At the HSE06 + spin-orbit coupling level, P_Si at the a-Ti₀.₅₀(Si,Ge)0.50/Si₀.₅Ge₀.₅ contact (sample 15, plane 1, site 1, neighbours: 3 Ge, 1 Si) shows an E_seg relative to the bulk of -0.85 eV and a ΔSBH for electrons of -0.420 eV. At the r2SCAN (our DFT code, on VASP's structure) level, B for Si in plane 4 (site 1, with 4 Si as neighbours) at a contact of amorphous Ti0.50Si0.50 on Si, sample 5 shows an E_seg relative to the bulk of -0.9 eV and a ΔSBH for electrons of 0.570 eV. At the LDA (VASP, on a learned potential's structure, mesh ang: 32) level, a Σ17(410) grain boundary in Cu with C in hole 2 and C for its roomy atom and S for its tight atom shows a segregation energy normalized by the number of defects of -1.25 eV and a grain boundary energy per unit area of -1.23 J/m2. According to r2SCAN (CP2K, on a learned potential's structure, mesh ang: 28, transmission mesh ang: 130), the Ru (101̄3) grain boundary with O at interstitial site 1 has a resistance-area product of 0.474 fΩ m². At the PET-MAD (a learned potential, grain ang: 16, relaxed ang: 11) level, a Σ11(113) grain boundary in Cu with S for its tight atom shows a segregation energy normalized by the number of defects of 0.15 eV and an excess free volume of 1.61 Å. At the r2SCAN (VASP, on a learned potential's structure, repeats: 2x2x1) level, O migration along the Si⁰–Si²⁺–O path at the Si(001)/SiO₂ interface (model B, entry 12, Si–Si distance 2.34 Å, Si–O–Si angle 138°) shows a formation energy (reference: atom in c-Si) of -0.89 eV. According to DFT (r2SCAN), the Σ11(113) boundary of rhodium with C solute in interstice 1 has a segregation energy normalized by the number of defects of -0.0900 eV, a grain boundary energy per unit area of 0.38 J/m2, an excess free volume of 0.526 Å and a resistance-area product of 0.424 fΩ m². According to HSE06 (VASP, on a learned potential's structure, coarse mesh), the Σ11(113) boundary of rhodium with H solute in interstice 1 has a segregation energy normalized by the number of defects of -0.13 eV and a grain boundary energy per unit area of 0.41 J/m2. At the DFT (r2SCAN) level, a-Ti₀.₅₀Ge₀.₅₀/Ge interface model 1 with As_Ge in plane 2 (site 2, 4 Ge in the first shell) shows a dopant-induced volume change of 0.842 Å³, a residual energy after dopant removal of -0.00025 eV and an absolute value of the volume change that persists after the dopant is removed of 0.11 Å³. At the DFT (r2SCAN) level, substitutional As on Ge site 4 (4 Ti, 1 Ge and 2 Si neighbors) in the amorphous Ti₀.₆₂(Si,Ge)0.38 contact film on Si₀.₅Ge₀.₅ (sample 1) shows a dopant-induced volume change of -1.09 Å³, a residual energy after dopant removal of 0.00057 eV and an absolute value of the volume change that persists after the dopant is removed of 0.013 Å³. At the kinetic Monte Carlo on BEEF-vdW (VASP) level, the monolayer Pt/Ir(111) surface with oxygen adsorbed from 3 L of O₂ at 350 K shows an O adatom coverage of 0.00 ML. According to r2SCAN (VASP), O_ads on Zr(0001) (O₂ dose 30 L, dosing temperature 300 K) has an E_ad of the most recently adsorbed O atoms of -6.12 eV and a mean E_ad of atomic oxygen of -6.20 eV. According to r2SCAN (our DFT code, on VASP's structure), Al for Ge in the film (site 17, with 5 Ti, 1 Ge and 3 Si as neighbours) at a contact of amorphous Ti0.50(Si,Ge)0.50 on Si0.5Ge0.5, wide sample 3 has an E_seg relative to the bulk of -0.48 eV and a ΔSBH for electrons of 0.011 eV. At the a tunnelling model on HSE06 + spin-orbit coupling level, B_Si at the a-Ti₀.₃₃(Si,Ge)0.67/Si₀.₅Ge₀.₅ contact (sample 2, plane 1, site 1, neighbours: 2 Ge, 2 Si) shows a log10(contact resistivity in ohm-cm²) of -9.21. At the kinetic Monte Carlo on the mean of r2SCAN and BEEF-vdW level, O_ads on Rh(111) (O₂ dose 300 L, dosing temperature 600 K) (remark: a bulk oxide is more stable) shows an O adatom coverage of 0.53 ML. At the r2SCAN (our DFT code, on a learned potential's structure) level, a Σ9(221) Cu grain boundary with the atom at the expanded site removed shows a resistance-area product of 0.187 fΩ m². According to DFT (r2SCAN), the Ru (112̄2) grain boundary with C at interstitial site 3 has a segregation energy normalized by the number of defects of 0.0800 eV, a grain boundary energy per unit area of 0.84 J/m2 and an excess free volume of 0.416 Å. At the hybrid DFT (HSE06) level, Li hopping along O-Si⁴⁺-O at a thick Si(001)/SiO2 interface, model D (around 21: Si-O-Si 135° and 130°) with charge +1 shows a formation energy E_f with respect to the atom in crystalline silicon and a host of the same charge of -2.84 eV, an energy after the jump minus energy before of 0.08 eV and a migration barrier height ΔE_m of 0.6 eV. At the the mean of r2SCAN and BEEF-vdW level, oxygen on Mo(110), after 30 L of O2 at 450 K shows an E_ad of the most recently adsorbed O atoms of -3.62 eV and a mean E_ad of atomic oxygen of -3.93 eV. At the hybrid DFT (HSE06) level, B hopping along Si⁰-Si¹⁺-O at a thick rough Si(001)/SiO2 interface, model C (entry 45: Si-Si 2.35 Å, Si-O-Si 143°) shows an energy after the jump minus energy before of -1.00 eV. At the HSE06 (VASP, on relaxed structures, arrangements: 3, test path: True) level, S migration along Si⁴⁺-N-Si⁴⁺ (N substituting for O) in amorphous SiO₂ (model B, across site 1, Si-O-Si angle 114°) under -2.1% strain shows a migration barrier height ΔE_m of 0.65 eV. According to r2SCAN (VASP), O_ads on Ti(0001) (O₂ dose 143 L, dosing temperature 400 K) has an E_ad of the most recently adsorbed O atoms of -4.74 eV and a mean E_ad of atomic oxygen of -5.85 eV. According to HSE06 (VASP, unrelaxed), a substitutional arsenic dopant at the amorphous-Ti₀.₅₀Si₀.₅₀-on-Si contact (wide sample 1, atomic layer 2, Si site 7, neighbouring atoms: 2 Ti and 4 Si) has an E_seg relative to the bulk of -0.51 eV and a ΔSBH for electrons of -0.115 eV. According to r2SCAN (our DFT code, four layers), O adsorbed on monolayer Al on Ag(111) has an adsorption energy of atomic oxygen at 1/4 monolayer coverage of -4.58 eV. At the ωB97M-V (PySCF) level, C2F4 leaving F3Si-CF2CF3 shows an activation energy E_a of 1.829 eV. At the HSE06 (CP2K, on relaxed structures, arrangements: 3, auxiliary basis: admm-tz2p, test path: True) level, the Si jump Si²⁺ → O → Si⁴⁺ in Si(110)/SiO₂ interface model A (across no. 2, Si-O-Si bond angle of 128°) shows a migration barrier height ΔE_m of 1.62 eV. According to DFT (r2SCAN), a Σ13(510) boundary in tungsten decorated with silicon at interstitial void 3 has a segregation energy normalized by the number of defects of -0.1 eV, a grain boundary energy per unit area of 2.41 J/m2 and an excess free volume of 0.820 Å. At the BEEF-vdW (VASP, free layers: 2, k points: 12, layers: 4) level, O2 on Co(0001), bare shows an O₂ dissociation activation energy E_a of 0.00 eV, a dissociative adsorption energy of O₂ of -4.53 eV and a surface work function (WF) before interaction with the incident O₂ of 5.07 eV. According to the mean of r2SCAN and BEEF-vdW, oxygen on a monolayer of W on Mo on W(110) at +1% strain has a differential O chemisorption energy (1/2 → 1 ML) of -3.59 eV and an energy of interchanging the first and second layers of the O-covered surface of -0.13 eV per atom. According to r2SCAN (CP2K, on a learned potential's structure), P hopping along Si²⁺-NH(for O)-Si⁴⁺ at a rough Si(001)/SiO2 interface (across 6: Si-O-Si 132°) at +1.0% strain has a migration barrier height ΔE_m of 1.43 eV. According to r2SCAN (VASP, relaxed, cells: 2, spin orbit: False), a-Pt₀.₅₀Si₀.₅₀/Si interface model 4 with Sb_Si in plane 2 (site 1, 4 Si in the first shell) has an E_seg relative to the bulk of -1.10 eV, a ΔSBH for electrons of -0.380 eV and a dopant-induced volume change of 8.61 Å³. According to r2SCAN (VASP, relaxed), P for Si in plane 4 (site 2, with 4 Si as neighbours) at a contact of amorphous Co0.50Si0.50 on Si, sample 1 has an E_seg relative to the bulk of -0.61 eV, a ΔSBH for electrons of -0.570 eV and a dopant-induced volume change of -1.22 Å³.